First-principles data

Rb$_{5}$ClF$_{4}$ in C2/m; HSE06; computed least direct gap: 6.54 eV; computed band gap with spin-orbit coupling: 6.54 eV
Rb$_{3}$I$_{2}$Br in Immm; HSE06; computed least direct gap: 4.92 eV; computed band gap with spin-orbit coupling: 4.62 eV; computed least direct gap with spin-orbit coupling: 4.62 eV